Computed values

According to PBEsol ΔSCF on r²SCAN+rVV10 geometries, a surface In atom (bonded to 3 P, and to Cl of the adsorbate; 0.3 Å below the adsorbate-free surface's top heavy atom) beside reacted HCl (split into Cl (on In) and H (on P)) on clean (110) surface of InP (adsorbed at a surface density of 0.68 × 10¹⁴ per cm²) (remark: its lab check passed, but had no case like this; other products may be lower) has a core-level In 3d5/2 binding-energy shift (relative to the substrate's own line) of -0.30 eV.

At the HSE06 ΔSCF on r²SCAN+rVV10 geometries level, a surface In atom (bonded to 3 O, and to O of the adsorbate; 4.2 Å below the adsorbate-free surface's top heavy atom) beside adsorbed atomic O on pristine surface of amorphous InGaZnO4 (adsorbed at a surface density of 0.86 × 10¹⁴ per cm²) (remark: its lab check passed, but had no case like this; one small patch, and a learned potential made the glass; a bond of the surface opens) shows a core-level In 3d5/2 binding-energy shift (relative to the substrate's own line) of 0.18 eV.

At the RPBE ΔSCF on r²SCAN+rVV10 geometries level, an In atom (in Cl2In; bonded to 2 Cl, and to 3 Ir of the surface) of reacted InCl3 (split into Cl2In (on Ir) and Cl (on Ir)) on bare Ir(111) (coverage 0.98 per nm²) (remark: not checked against measurements; other products may be lower) shows a core-level In 3d5/2 binding-energy shift (relative to In bonded to 3 Cl in gaseous InCl3, after adding the adsorbate-free surface's work function) of -3.76 eV.

At the HSE06 ΔSCF on r²SCAN+rVV10 geometries level, an In atom (bonded to 3 C, and to O of the surface) of intact adsorbed InMe3 on clean (-111) face of HfO2 in the monoclinic phase (adsorbed at a surface density of 0.76 × 10¹⁴ per cm²) (remark: not checked against measurements) shows a core-level In 3d5/2 binding-energy shift (relative to In bonded to 3 C in gaseous InMe3) of -1.40 eV.

According to PBEsol ΔSCF on r²SCAN+rVV10 geometries, an In atom (in C2H6In; bonded to 2 C, and to Ge of the surface) of reacted InMe3 (split into C2H6In (on Ge) and CH3 (on Ge)) on clean Ge(100)-p(2×2) with buckled dimers (adsorbed at a surface density of 0.78 × 10¹⁴ per cm²) (remark: not checked against measurements; other products may be lower) has a core-level In 3d5/2 binding-energy shift (relative to In bonded to 3 C in gaseous InMe3) of -1.35 eV.

At the r²SCAN ΔSCF on r²SCAN+rVV10 geometries level, an In atom (in C6H19HfInN3O2; bonded to 2 O and N, and to 2 O of the surface) of the adsorbed product of the step In-O-H* + Hf(NMe2)4 → In-O-Hf(NMe2)3* + HNMe2 (earlier: InMe3 binds at O-H and loses Me as CH4, then H2O replaces the grafted group's Me with OH, releasing CH4 (twice)) on α-cristobalite SiO2(101) with 4.9 Q³ silanols/nm² (adsorbed at a surface density of 0.61 × 10¹⁴ per cm²) (remark: not checked against measurements; the product may have lower forms) shows a core-level In 3d5/2 binding-energy shift (relative to In bonded to 3 C in gaseous InMe3) of 0.38 eV, an initial-state part of the In 3d5/2 shift (relative to In bonded to 3 C in gaseous InMe3) of 1.11 eV and a final-state (screening) part of the In 3d5/2 shift (relative to In bonded to 3 C in gaseous InMe3) of -0.73 eV.

At the RPBE ΔSCF on r²SCAN+rVV10 geometries level, an In atom (bonded to 3 C, and to N of the surface) of intact adsorbed InMe3 on clean (100) surface of TiN (adsorbed at a surface density of 0.86 × 10¹⁴ per cm²) (remark: not checked against measurements; the hole is probably overscreened in this small cell) shows a core-level In 3d5/2 binding-energy shift (relative to In bonded to 3 C in gaseous InMe3, after adding the adsorbate-free surface's work function) of -2.86 eV.

According to PBEsol ΔSCF on r²SCAN+rVV10 geometries, an In atom (bonded to 3 C, and to Al and 2 Ru of the surface) of intact adsorbed InMe3 on bare RuAl(110) (coverage 1.00 per nm²) (remark: not checked against measurements; at best metastable, as a reacted form is lower) has a core-level In 3d5/2 binding-energy shift (relative to In bonded to 3 C in gaseous InMe3, after adding the adsorbate-free surface's work function) of -2.06 eV.